DFT results

tetragonal Mg3MnTe4 (P-4m2), copper replacing manganese (Cu_Mn), on 1 of 4 sublattice sites by PBEsol → total magnetization of the cell 4 Bohr magnetons, largest atomic spin magnetic moment 4.481 Bohr magnetons
rhombohedral RuNi (R-3m), (10-10) surface plane, 5.3 Å thin film by SevenNet-l3i5 (machine-learned potential) → surface energy per unit area 2.3 J m-2
zinc blende aluminum nitride, (110) surface plane, 6.2 Å thin film by PET-OMAD-S+D3(BJ) (machine-learned potential) → surface energy per unit area 2.8 J m-2
rutile titania, (110) surface plane, 16.2 Å thin film by PBEsol → CBM depth below vacuum 5.7 eV [observed: TiO2 (rutile, P42/mnm): electron affinity 3.9 eV (approximate)]